Calculated properties

argutite (germanium(IV) oxide), N$_{\mathrm{O}}$, net spin 1 μB at charge +2 and 0 μB at charge +1, in a metastable form at charge +2 by HISS (remark: one charge is never the lowest (negative U); the carrier changes its orbital on the way; such barriers missed their lab check, and real ones can be far lower) → classical barrier to electron trapping by the defect in charge state +2, from configuration-coordinate curves 0.42 eV, Marcus-theory energy barrier to electron capture, initial charge +2 0.30 eV, activation barrier for capture of a hole at charge +1, Marcus model 0.07 eV
amorphous In-Zn oxide (In:Zn = 1:5), O atom (bonded to 4 Zn; 3.04 Å from the defect) at an O vacancy (charge 0; the missing O was bonded to 2 In and 2 Zn; nearest metals Zn at 1.7 Å, In at 1.9 Å, In at 2.3 Å, Zn at 2.3 Å and Zn at 2.9 Å) by DFT-r2SCAN (remark: not checked against measurements; a learned potential made the glass; it may ionize in a larger cell; with the core hole its sign may differ) → ΔE$_B$(O 1s, initial state) with respect to the pristine-film O average -0.41 eV, O 1s binding energy shift without final-state effects, relative to the same atom in the absence of the defect 0.01 eV
amorphous indium zinc oxide with an atomic In:Zn ratio of 1:3, O atom (bonded to 1 In and 3 Zn; 2.17 Å from the defect) at an O vacancy holding two H (charge +2; as one H on metal and a hydroxyl; the missing O was bonded to 1 In and 3 Zn; nearest metals In at 1.9 Å, Zn at 2.2 Å, Zn at 2.2 Å, Zn at 2.3 Å and In at 3.3 Å) by LAK on r2SCAN geometries (remark: such values missed their lab check; a learned potential made the glass) → oxygen-17 quadrupolar coupling C_Q -1.93 MHz
[Cu(C$_6$H$_5$N$_3$)$_2$(H$_2$O)]⁺ cation in water, T-shaped, singlet, ligand bound by 2 ring N, protonated at ring N ×2; ligand, in any protonation state: benzotriazole by B3LYP-D4/C-PCM with no outer waters → shortest bond length from Cu to the ligand's ring N 1.915 Å, longest bond length from Cu to the ligand's ring N 1.924 Å, Cu–O(H2O) bond length 2.359 Å
wurtzite AlN with As on 2.08% of the anion sites, stress-free, Al48N47As cell, single domain by DFT-PBEsol (remark: the same calculation in r2SCAN+rVV10 missed its lab check) → 33 component of the piezoelectric strain tensor d 6.2 pm/V, 31 component of the piezoelectric strain tensor d -2.5 pm/V, 15 component of the piezoelectric strain tensor d -3.2 pm/V, thin-film piezoelectric coefficient d33,f along c, substrate-clamped 4.68 pm/V
A-type lanthanum sesquioxide, Sb$_{\mathrm{La}}$, charge -1, spin 1/2, about Cs symmetry, nucleus: La with 7 O at 2.34 to 2.77 Å, 4.03 Å from the atom with the most spin, mean of 2 alike by DFT-HSE06 (remark: this charge is never the stable one) → Voronoi spin population of the atom 0.007 electrons, atomic p spin population ρ$_p$ (PAW sphere) 0.001 electrons, d-orbital spin population in the atom's PAW sphere 0.004 electrons, f-orbital spin population in the atom's PAW sphere 0.002 electrons
single Co atom adsorbed at a close-packed step of Ir(100) by r2SCAN+rVV10 → E(step foot) − E(terrace) -0.246 eV
bare GaAs(110), etch step (*As)2(*AsCl)GaCl → the surface without it + GaCl(g) (GaCl leaving; once the site has reacted with 1 Cl2), 1.35 nm² cell by RPBE//r2SCAN+rVV10 (remark: not checked against measurements) → reaction energy to separated products 1.35 eV, energy required to desorb the volatile reaction product 0.44 eV
gaseous Hf(SiH3)(OMe)3, name: trimethoxo(silyl)hafnium by binary-encounter-Bethe (BEB) theory on G0W0 levels//ωB97X-D3(BJ) (remark: not checked against measurements) → total electron impact ionisation cross-section at 10 eV 0.337 Å², total electron impact ionisation cross-section at 12 eV 1.43 Å², total electron impact ionisation cross-section at 15 eV 4.17 Å², total electron impact ionisation cross-section at 20 eV 9.49 Å², total electron impact ionisation cross-section at 30 eV 16.9 Å², total electron impact ionisation cross-section at 50 eV 22.8 Å²
the aqueous cleavage of the Si-Si bond of Si(SiH3)(OH)2-SiH3 (a cluster model of silicon) by water, 1 further explicit water, in pure water, associative path by LC-ωPBE-D3(BJ)/SMD//B3LYP-D4 (remark: this method missed its lab check; the change with temperature is unreliable) → log10 of the Eyring rate constant per bond (s⁻¹) in pure water at 80 °C -6.9, log10 of the Eyring rate constant per bond (s⁻¹) in pure water at 160 °C -4.5
diamond cubic Si (Fd-3m), interstitial Rh, charge +1, spin 1, about Td symmetry, nucleus: Si with 4 Si at 2.35 Å, 5.93 Å from the atom with the most spin, mean of 12 alike by r2SCAN on HSE06 geometries (remark: the isotropic part lacks core polarization) → isotropic part of the ²⁹Si hyperfine tensor -1.37 MHz, A$_{dip}$(²⁹Si) (A∥ = A$_{iso}$ + 2A_dip) -0.47 MHz
wurtzite GaN (P63mc), Li on Ga's site next to O on N's site, charge 0, spin 1/2, about Cs symmetry, nucleus: N with 4 Ga at 1.95 Å, 3.0 Å from the atom with the most spin by DFT-HSE06 → ¹⁴N isotropic hyperfine coupling constant 3.76 MHz, ¹⁴N anisotropic hyperfine constant b (A∥ = a + 2b) 2.61 MHz, ¹⁴N quadrupole coupling constant e²qQ/h 0.33 MHz, electric field gradient asymmetry parameter 0.26, Voronoi spin population of the atom 0.045 electrons, site-projected net spin of s character (PAW sphere) 0.002 electrons
am-Ga$_2$O$_3$, O atom (bonded to 2 Ga; 1.68 Å from the defect) at interstitial H (charge -1; as a hydroxyl; nearest metals Ga at 2.5 Å, Ga at 2.5 Å, Ga at 2.7 Å, Ga at 3.2 Å and Ga at 3.2 Å) by LAK on r2SCAN geometries (remark: such values missed their lab check; a learned potential made the glass; metals trap two of the electrons; the sign means little, as η is near 1) → oxygen-17 quadrupolar coupling C_Q -4.39 MHz
amorphous Al2SiO5, reaction Al-O + H2 → Al-H + H-O of one molecule with one Al-O bond, mean over 3 typical bonds by rev-vdW-DF2 on r2SCAN+rVV10 geometries (remark: the same calculation in r2SCAN+rVV10 missed its lab check on reaction energies; a learned potential made the glass; the search is unsure in glasses with a metal; many such bonds gave no path; at some sites the attacked bond doesn't fully break) → energy of the product minus that of the free molecule plus the empty glass 2.16 eV
zirconium trialuminide (Al$_3$Zr) (I4/mmm, No. 139), self-supporting film (orientation (001), thickness 2.8 nm), D023 structure, 19 atomic layers, both faces Al-terminated and cut 2.14 Å above the next Al/Zr layer, 300 K, current along [110] by RPBE on rescaled r2SCAN geometries (remark: not checked against measurements) → width-normalized ballistic conductance at ΔE$_F$ = -0.2 eV 14.6 G₀/nm, width-normalized ballistic conductance at ΔE$_F$ = -0.1 eV 15.6 G₀/nm, width-normalized ballistic conductance at ΔE$_F$ = +0.1 eV 17.4 G₀/nm, width-normalized ballistic conductance at ΔE$_F$ = +0.2 eV 18.4 G₀/nm
amorphous indium gallium oxide with an atomic In:Ga ratio of 1:2, O atom (bonded to 1 In and 3 Ga; 3.99 Å from the defect) at an O vacancy holding one H (charge +1; as H on metal; the missing O was bonded to 1 In and 2 Ga; nearest metals Ga at 1.8 Å, Ga at 1.9 Å, In at 2.1 Å, Ga at 3.0 Å and Ga at 3.3 Å) by DFT-r2SCAN (remark: such values missed their lab check; a learned potential made the glass) → oxygen-17 quadrupolar coupling C_Q 2.35 MHz, quadrupolar asymmetry parameter η$_Q$ 0.38
surface reaction MoO$_2$I$_2$_ads → MoO$_2$I_ads + I_ads on Mo(110) with 10.7 × 10¹⁴ cm⁻² of preadsorbed CO, 1.12 nm² cell by r2SCAN+rVV10//rev-vdW-DF2 (remark: the same calculation in rev-vdW-DF2 missed its lab check on clean surfaces' barriers; the barrier may be too high, as the path starts above the reactants' lowest state; the saddle has no imaginary mode on a rigid slab; the layer rearranges into a higher form than its reference, and a lower one may exist) → E$_{TS}$ − E(gas-phase reactant) -0.96 eV, change in transition-state energy from the clean surface, with both energies relative to the gas 5.66 eV
β-trisilicon tetranitride, Al$_{\mathrm{Si}}$-Si$_{\mathrm{N}}$ associate, on the N site with 3 Si neighbours at a mean 1.73 Å, net spin 1 μB at charge +3 and 0 μB at charge +2, in a metastable form at charge +2 by DD-r2SCAN (remark: one charge is never the lowest (negative U); such values missed their lab check) → classical (Franck-Condon) emission energy for radiative electron capture at charge +3 4.39 eV, Franck-Condon photoionization energy for electron release from charge +2 6.91 eV, E$_{abs}$ for hole photoemission to the valence band from q = +3 (vertical) 2.56 eV
reaction Rh(acac)(cod)* → Rh(cod)* + acac* on Rh(211) precovered with 11.2 B per nm², 1.78 nm² cell, acac: acetylacetonate, cod: 1,5-cyclooctadiene by optB88-vdW//rev-vdW-DF2 (remark: the same calculation in rev-vdW-DF2 missed its lab check on clean surfaces' barriers) → E$_{TS}$ − E(gas-phase reactant) -2.65 eV
gaseous Ru(CO)2, name: dicarbonylruthenium by G0W0@ωB97X-D3(BJ)//ωB97X-D3(BJ) (remark: not checked against measurements) → vertical ionization energy from occupied level 1 (counted from the HOMO, degenerate levels as one) 7.3 eV, vertical ionization energy from occupied level 2 (counted from the HOMO, degenerate levels as one) 8.6 eV, vertical ionization energy from occupied level 3 (counted from the HOMO, degenerate levels as one) 9.8 eV, vertical ionization energy from occupied level 4 (counted from the HOMO, degenerate levels as one) 14.8 eV, vertical ionization energy from occupied level 5 (counted from the HOMO, degenerate levels as one) 15.1 eV, vertical ionization energy from occupied level 6 (counted from the HOMO, degenerate levels as one) 15.4 eV
aluminium trifluoride (AlF$_3$), fluorine recoil atom, α-AlF3 structure, bonded to 2 Al, 176-atom cell at 0 K, kicked about 3° off [-1010], 78° from pointing at a bonded neighbour, on a line that passes 0.2 Å from the F atom 3.4 Å ahead, one trajectory after a recoil of 20.6 eV by RPBE on r2SCAN geometries (remark: not checked against measurements) → stored energy E$_{stored}$ of the displacement damage after structural relaxation 5.56 eV
clean InP(110), N atom (in C6H18N3Ti; bonded to 2 C and Ti, and to In of the surface) of the adsorbed product of the step Ti(NMe2)4 → Ti(NMe2)3* + NMe2*, coverage 0.68 per nm² by r2SCAN+rVV10 (remark: the product may have lower forms) → nitrogen–carbon bond length 1.48 Å, nitrogen–titanium bond length 2.09 Å, adsorbate–surface N–In bond length 2.42 Å, height along the surface normal, measured from the adsorbate-free slab's topmost heavy atom 1.7 Å
a-InGaZnO (In:Ga:Zn = 3:2:1), metal with a share of the trapped electrons at interstitial H (charge -1; with two electrons trapped on metals) by HSE06 ΔSCF on r2SCAN geometries (remark: not checked against measurements; a learned potential made the glass; most sites may ionize in a larger cell; some sites aren't minima in HSE06; some sites include a lasting rearrangement of the glass; most sites are probably less stable than at charge +1) → 1-standard-deviation spread of the Ga 2p XPS chemical shift over the 5 sites at which that atom is gallium 0.45 eV
intermediate of the gas-phase reaction Al(CH3CH(CH3)O)(CH3)2 + Si(OH)3(Si(OH)3) → Al(CH3CH(CH3)O)(Si(OH)3)(CH3) + Si(OH)3(CH3), singlet, whose only reacting bonds are the old Si-Si and the new Si-C; second reactant: a molecular model of an oxygen vacancy, which is an Si-Si bond; surface modeled: silica by ωB97X-D3(BJ) → d(Si–C) for the bond formed by the reaction 1.87 Å, Mayer bond order of the Si–C bond formed in the reaction 1.20